Compound & Space group & Case & Theory & Result \\
\hline
1T-HfS2 & P-3m1 & -4.5% uniaxial strain along [11-20] & BEEF-vdW & total energy per atom referenced to zero strain 21.30 meV/atom; applied uniaxial stress (σ > 0 for tension) -6.410 GPa \\
GeO4Si & Cmmm & -3% (001) biaxial strain & DFT-PBEsol & total energy per atom referenced to zero strain 24.09 meV/atom; mean in-plane normal stress in the tension-positive convention -15.67 GPa \\
HgMg3Se3Te & P3m1 & -1.2% biaxial strain in the (11-20) plane & PET-OMat-S+D3(BJ) (machine-learned potential) & total energy per atom referenced to zero strain 1.122 meV/atom; mean in-plane normal stress in the tension-positive convention -0.553 GPa \\
Ba2H6Zn & P-3m1 & +1.2% (0001) biaxial strain & PET-MAD-S 1.6+D3(BJ) (machine-learned potential) & total energy per atom referenced to zero strain 1.403 meV/atom; mean in-plane normal stress in the tension-positive convention 1.364 GPa \\